First-principles data

Formula & Theory & Remark & Result \\
\hline
gas-phase dissociation SnCl4(NHMe2)⁺ (in loosely held pieces) → SnCl4 + HNMe2⁺ & ωB97M-V//ωB97X-D3(BJ) & not checked against measurements & dissociation energy (T = 0 K) 0.40 eV \\
the gas-phase dissociative electron attachment e⁻ + HfCpH → HfH⁻ + Cp & CCSD(T)//ωB97X-D3(BJ) & not checked against measurements; a ground state's spin is unsure; a structure keeps a stray imaginary mode & thermochemical threshold Eth(0 K) 4.20 eV \\